Calculated properties

Task: estimate the rev-vdW-DF2 on r2SCAN+rVV10 geometries result for the reaction Si-O + NH3 → Si-NH2 + H-O of one molecule with one Si-O bond in vitreous Hf2Si2O5N2 (at one 1.65 Å bond picked as typical, with the attacked Si bonded to 2 O and 2 N, and the leaving O to 1 Si and 2 Hf at angles of 85° and 133° to the bond) (remark: not checked against measurements; a learned potential made the glass; other bonds change too; the search is unsure in glasses with a metal; includes a lasting rearrangement of the glass).
Answer: pre-reactive complex energy relative to the separated reactants (free molecule and empty glass) 1.08 eV

Q: What does PBE0-D3(BJ) on r2SCAN+rVV10 geometries give for the reaction Si-H + HCl → Si-Cl + H2 of one molecule with one Si-H bond in SiN:H (Si-rich, amorphous, H content 13 at.%, model Si52N56H16) (at one 1.5 Å bond picked for a low transition state and for a low product, with the attacked Si bonded to 1 H, 2 N and 1 Si, and the leaving H to 1 Si) (remark: not checked against measurements; the glass is a bond-switching model)?
A: The pre-reactive complex energy relative to the separated reactants (free molecule and empty glass) is -0.41 eV.

Task: estimate the rev-vdW-DF2 on r2SCAN+rVV10 geometries result for the reaction P-O + H2S → P-SH + H-O of one molecule with one P-O bond in phosphosilicate glass (PSG) with P:Si = 1:8 (Si32P4O74 model) (at one 1.56 Å bond picked as typical, with the attacked P bonded to 4 O, and the leaving O to 1 P and 1 Si at an angle of 153° to the bond) (remark: not checked against measurements; the glass is a bond-switching model).
Answer: pre-reactive complex energy relative to the separated reactants (free molecule and empty glass) 0.46 eV

Q: What does PBE0-D3(BJ) on r2SCAN+rVV10 geometries give for the reaction Se-Se + HCl → Se-Cl + H-Se of one molecule with one Se-Se bond in vitreous As2Se3 (at one 2.35 Å bond picked as typical, with the attacked Se bonded to 1 Se and 1 As, and the leaving Se to 1 Se and 1 As at an angle of 103° to the bond) (remark: not checked against measurements; a learned potential made the glass)?
A: The pre-reactive complex energy relative to the separated reactants (free molecule and empty glass) is -0.21 eV.

Task: estimate the r2SCAN+rVV10 result for the reaction Si-O + NH3 → Si-NH2 + H-O of one molecule with one Si-O bond in borosilicate glass with four B to 15 Si (modelled as Si30B8O72) (at one 1.63 Å bond picked for a low transition state and for a low product, with the attacked Si bonded to 4 O, and the leaving O to 1 B and 1 Si at an angle of 137° to the bond) (remark: not checked against measurements; the glass is a bond-switching model).
Answer: pre-reactive complex energy relative to the separated reactants (free molecule and empty glass) -0.30 eV

Task: estimate the PBE0-D3(BJ) on r2SCAN+rVV10 geometries result for the reaction Ti-O + NH3 → Ti-NH2 + H-O of one molecule with one Ti-O bond in vitreous TiSi2O6 (at one 1.93 Å bond picked as typical, with the attacked Ti bonded to 5 O, and the leaving O to 3 Ti at angles of 92° and 128° to the bond) (remark: not checked against measurements; a learned potential made the glass; other bonds change too; the search is unsure in glasses with a metal).
Answer: pre-reactive complex energy relative to the separated reactants (free molecule and empty glass) -1.23 eV

Task: estimate the rev-vdW-DF2 on r2SCAN+rVV10 geometries result for the reaction Hf-O + H2S → Hf-SH + H-O of one molecule with one Hf-O bond in amorphous HfSiO4 (at one 2.02 Å bond picked as typical, with the attacked Hf bonded to 6 O, and the leaving O to 3 Hf at angles of 113° and 147° to the bond) (remark: not checked against measurements; a learned potential made the glass; other bonds change too; the search is unsure in glasses with a metal; includes a lasting rearrangement of the glass).
Answer: pre-reactive complex energy relative to the separated reactants (free molecule and empty glass) 0.55 eV

Task: estimate the PBE0-D3(BJ) on r2SCAN+rVV10 geometries result for the reaction Ge-Se + HF → Ge-F + H-Se of one molecule with one Ge-Se bond in amorphous GeSe (at one 2.4 Å bond picked for a low product, with the attacked Ge bonded to 4 Se, and the leaving Se to 2 Ge at an angle of 94° to the bond) (remark: not checked against measurements; a learned potential made the glass).
Answer: pre-reactive complex energy relative to the separated reactants (free molecule and empty glass) -0.11 eV

Q: What does r2SCAN on r2SCAN+rVV10 geometries give for the reaction Si-CH3 + H2S → Si-SH + CH4 of one molecule with one Si-CH3 bond in porous carbon-doped oxide (SiCOH) with a methyl-to-silicon ratio of 2:3 (Si27C18O45H54 supercell) (at one 1.84 Å bond picked as typical, with the attacked Si bonded to 3 O and 1 C, and the leaving C to 3 H and 1 Si at angles of 110°, 111° and 111° to the bond) (remark: not checked against measurements; the glass is a bond-switching model)?
A: The pre-reactive complex energy relative to the separated reactants (free molecule and empty glass) is -0.19 eV.

Task: estimate the PBE0-D3(BJ) on r2SCAN+rVV10 geometries result for the reaction B-O + HBr → B-Br + H-O of one molecule with one B-O bond in borophosphosilicate glass with three B and two P to 14 Si (modelled as Si28B6P4O75) (at one 1.36 Å bond picked as typical, with the attacked B bonded to 3 O, and the leaving O to 1 B and 1 Si at an angle of 137° to the bond) (remark: not checked against measurements; the glass is a bond-switching model).
Answer: pre-reactive complex energy relative to the separated reactants (free molecule and empty glass) 0.15 eV

Task: estimate the PBE0-D3(BJ) on r2SCAN+rVV10 geometries result for the reaction Si-OH + HBr → Si-Br + H2O of one molecule with one Si-OH bond in amorphous SiO2 with one OH group to six Si (modelled as Si36O75H6) (at one 1.61 Å bond picked as typical, with the attacked Si bonded to 4 O, and the leaving O to 1 H and 1 Si at an angle of 120° to the bond) (remark: not checked against measurements; the glass is a bond-switching model).
Answer: pre-reactive complex energy relative to the separated reactants (free molecule and empty glass) 0.82 eV

Task: estimate the r2SCAN on r2SCAN+rVV10 geometries result for the reaction Ca-O + H2 → Ca-H + H-O of one molecule with one Ca-O bond in vitreous CaMgSi2O6 (at one 2.47 Å bond picked as typical, with the attacked Ca bonded to 5 O, and the leaving O to 1 Si, 2 Mg and 1 Ca at angles of 92°, 97° and 117° to the bond) (remark: not checked against measurements; a learned potential made the glass; the search is unsure in glasses with a metal; includes a lasting rearrangement of the glass).
Answer: pre-reactive complex energy relative to the separated reactants (free molecule and empty glass) 0.11 eV

Q: What does rev-vdW-DF2 on r2SCAN+rVV10 geometries give for the reaction Sn-O + H2O → Sn-OH + H-O of one molecule with one Sn-O bond in amorphous ZnSnO3 (at one 2.15 Å bond picked for a low transition state, with the attacked Sn bonded to 6 O, and the leaving O to 2 Sn and 1 Zn at angles of 102° and 103° to the bond) (remark: not checked against measurements; a learned potential made the glass; other bonds change too; the search is unsure in glasses with a metal)?
A: The pre-reactive complex energy relative to the separated reactants (free molecule and empty glass) is -0.17 eV.

Task: estimate the r2SCAN on r2SCAN+rVV10 geometries result for the reaction Si-Si + HBr → Si-Br + H-Si of one molecule with one Si-Si bond in non-crystalline SiC hydrogenated to 42 at.% H (cell formula Si40C44H60) (at one 2.39 Å bond picked for a low transition state, for a low product and as typical, with the attacked Si bonded to 2 C and 2 Si, and the leaving Si to 1 H, 2 C and 1 Si at angles of 98°, 116° and 116° to the bond) (remark: not checked against measurements; the glass is a bond-switching model).
Answer: pre-reactive complex energy relative to the separated reactants (free molecule and empty glass) 0.74 eV

Q: What does rev-vdW-DF2 on r2SCAN+rVV10 geometries give for the reaction Si-N + H2 → Si-H + H-N of one molecule with one Si-N bond in vitreous Si4O5N2 (at one 1.71 Å bond picked as typical, with the attacked Si bonded to 1 O and 3 N, and the leaving N to 3 Si at angles of 113° and 119° to the bond) (remark: not checked against measurements; a learned potential made the glass)?
A: The pre-reactive complex energy relative to the separated reactants (free molecule and empty glass) is -0.05 eV.

Q: What does r2SCAN+rVV10 give for the reaction Sr-O + NH3 → Sr-NH2 + H-O of one molecule with one Sr-O bond in vitreous SrTiO3 (at one 2.5 Å bond picked as typical, with the attacked Sr bonded to 8 O, and the leaving O to 1 Ti and 3 Sr at angles of 94°, 106° and 114° to the bond) (remark: not checked against measurements; a learned potential made the glass; other bonds change too; the search is unsure in glasses with a metal)?
A: The pre-reactive complex energy relative to the separated reactants (free molecule and empty glass) is 0.71 eV.

Q: What does PBE0-D3(BJ) on r2SCAN+rVV10 geometries give for the reaction Al-O + H2 → Al-H + H-O of one molecule with one Al-O bond in vitreous HfAl2O5 (at one 1.66 Å bond picked for a low transition state, with the attacked Al bonded to 4 O, and the leaving O to 2 Al at an angle of 139° to the bond) (remark: not checked against measurements; a learned potential made the glass; other bonds change too; the search is unsure in glasses with a metal)?
A: The pre-reactive complex energy relative to the separated reactants (free molecule and empty glass) is 0.45 eV.

Task: estimate the rev-vdW-DF2 on r2SCAN+rVV10 geometries result for the reaction Si-O + HBr → Si-Br + H-O of one molecule with one Si-O bond in amorphous SiO_x (x = 1.75) in a supercell of composition Si40O70 (at one 1.62 Å bond picked as typical, with the attacked Si bonded to 4 O, and the leaving O to 2 Si at an angle of 127° to the bond) (remark: not checked against measurements; the glass is a bond-switching model).
Answer: pre-reactive complex energy relative to the separated reactants (free molecule and empty glass) -0.05 eV

Q: What does r2SCAN on r2SCAN+rVV10 geometries give for the reaction Si-H + HBr → Si-Br + H2 of one molecule with one Si-H bond in amorphous SiCN:H with a hydrogen content of 21 at.% (simulation cell Si46N32C26H28) (at one 1.49 Å bond picked as typical, with the attacked Si bonded to 1 H, 1 N and 2 C, and the leaving H to 1 Si) (remark: not checked against measurements; the glass is a bond-switching model; this glass's gap and easiest reactions may be those of defects)?
A: The pre-reactive complex energy relative to the separated reactants (free molecule and empty glass) is 1.72 eV.